First-principles data

At the PET-OMat-S (machine-learned potential) level, InAuSr [No. 62] (under biaxial strain of +2.25% in the (001) plane) shows a volume of 27 Å³ per atom.